formula, system, method, remark, result
amorphous HfO2 film surface with an areal OH density of 6.7/nm², "reaction O-H* + Hf(MeCp)2Me2 → O-Hf(MeCp)2Me* + CH4 (Hf(MeCp)2Me2 = dimethylbis(methylcyclopentadienyl)hafnium) at a full inhibitor layer of acetylacetone (enol) (bound by Hacac + OH* → C5H7O2* + H2O; 3.3 per nm²), less one molecule per cell,, 1.19 nm² supercell, gas pressure 10 Pa", transition-state theory on ωB97M-V//r²SCAN+rVV10, "not checked against measurements; a surface atom is drawn up, over an unknown barrier; an unconfirmed saddle; one patch of a glass that a learned potential made; with estimated vibrations", "Arrhenius parameter Ea for the rate constant from the adsorbed state at 250 °C 1.99 eV; log10 k_fwd (k_fwd in s⁻¹, adsorbed reactant) at 250 °C -7.9; base-10 logarithm of the reverse rate coefficient in s⁻¹ at 250 °C -11.6; log10 of the reaction probability per surface collision at 250 °C -19.5"
"amorphous WO3 with an OH density of 4.1 nm⁻², as a model of native W oxide", "reaction O-H* + MoO2Cl2 → O-MoO2Cl* + HCl at a full inhibitor layer of trimethoxy(propyl)silane (bound by Si(nPr)(OMe)3 + H* → SiC5H13O2* + CH4O; 2.0 per nm²), less one molecule per cell,, 1.46 nm² supercell, gas pressure 10 Pa", transition-state theory on rev-vdW-DF2//r²SCAN+rVV10, "not checked against measurements; from a constrained structure, not a true saddle; one patch of a glass that a learned potential made; with estimated vibrations", "Arrhenius parameter Ea for the rate constant from the adsorbed state at 400 °C 0.43 eV; log10 k_fwd (k_fwd in s⁻¹, adsorbed reactant) at 400 °C 10.0; base-10 logarithm of the reverse rate coefficient in s⁻¹ at 400 °C 11.8; log10 of the reaction probability per surface collision at 400 °C -2.7"
bare (111) face of copper, "reaction CoCp(CO)2 → Co(CO)2* + C5H5* (CoCp(CO)2 = dicarbonyl(cyclopentadienyl)cobalt) at a full inhibitor layer of aniline (bound by aniline → C6H6N* + ½ H2; 5.4 per nm²), 1.48 nm² supercell, gas pressure 10 Pa", transition-state theory on rev-vdW-DF2//r²SCAN+rVV10, "not checked against measurements; a surface atom is drawn up, over an unknown barrier; from a constrained structure, not a true saddle; its electronic state is in doubt; with estimated vibrations", "Arrhenius parameter Ea for the rate constant from the adsorbed state at 250 °C 3.01 eV; log10 k_fwd (k_fwd in s⁻¹, adsorbed reactant) at 250 °C -16.4; log10 of the reaction probability per surface collision at 250 °C -31.2"
amorphous SiO2 film surface with an areal OH density of 4.1/nm², "reaction [C7H5O2]* + Ru(tmm)(CO)3 → [C7H5O2]Ru(tmm)(CO)2* + CO (Ru(tmm)(CO)3 = tricarbonyl(trimethylenemethane)ruthenium) at a full inhibitor layer of benzoic acid (bound by PhCOOH + OH* → C7H5O2* + H2O; 3.4 per nm²), less one molecule per cell,, 1.45 nm² supercell, gas pressure 10 Pa", transition-state theory on rev-vdW-DF2//r²SCAN+rVV10, not checked against measurements; an unconfirmed saddle; one patch of a glass that a learned potential made; the slab has a lower form; with estimated vibrations, "Arrhenius parameter Ea for the rate constant from the adsorbed state at 250 °C 1.77 eV; log10 k_fwd (k_fwd in s⁻¹, adsorbed reactant) at 250 °C -3.0; base-10 logarithm of the reverse rate coefficient in s⁻¹ at 250 °C 8.4; log10 of the reaction probability per surface collision at 250 °C -14.4"